Computed values

formula; symmetry; system; method; lowest optical phonon at the zone centre (negative if imaginary) [cm⁻¹]
V3Mn4Ga; Pmmm; -; MACE-MPA-0 (machine-learned potential); 134.8
BaSrAgSb; F-43m; -; AM05; 65.92
Nb10Si7; P-31m; -; HSE06 hybrid DFT; 121.4
SrYMg4Pt2; Amm2; -; DFT (PBEsol); 56.06
Ti4Pt5Al; P4/mmm; -; PET-OMat-S (machine-learned potential); 43.92
HfZr7C4O; R3m; -; MACE-MPA-0 (machine-learned potential); 116.7
Li3SbO4 (lithium orthoantimonate); I4/mmm; -; PET-OMat-S (machine-learned potential); -163.9
Al2AgCu4; R3m; -; SevenNet-0 (machine-learned potential); 40.35
MgTaCoAu; P4mm; -; PET-OMat-S (machine-learned potential); 74.16
IrCr2BiO8; Cmmm; -; MACE-MPA-0 (machine-learned potential); 106.5
PdCu2Ag; P4/mmm; -; HSE06 hybrid DFT; 100.6
Ti3Ni2Al; P4/mmm; -; DFT (PBEsol); 105.8
SrLa2TiO6; R-3; -; SevenNet-l3i5 (machine-learned potential); 85.84
Mo2CrNbN4; P-3m1; -; DFT (PBEsol); 141.9
delta-TiH2; Fm-3m; +2% uniaxial strain along [110]; DFT (PBEsol); 1137
C7H9NO2S; P1; -; PET-OMAD-S+D3(BJ) (machine-learned potential); 31.87
TaTi3P2; I4mm; -; PET-OMat-S (machine-learned potential); 114.2
Nb2AlMo; Fm-3m; -; SevenNet-l3i5 (machine-learned potential); 57.12
ZrRuFeAl; F-43m; -; r2SCAN meta-GGA; 201.7
Mo5Ag3; Cmm2; -; PET-OMat-S (machine-learned potential); -44.29
KNa4Br5; Immm; -; PET-OMat-S (machine-learned potential); 36.04
NiPdGe2O8; Imm2; -; PET-MAD-S 1.6 (machine-learned potential); 78.06
Nb4GaTe8; F-43m; -; MACE-MPA-0 (machine-learned potential); 51.30
ZrCoGe2; P4/nmm; -; DFT (PBEsol); 100.0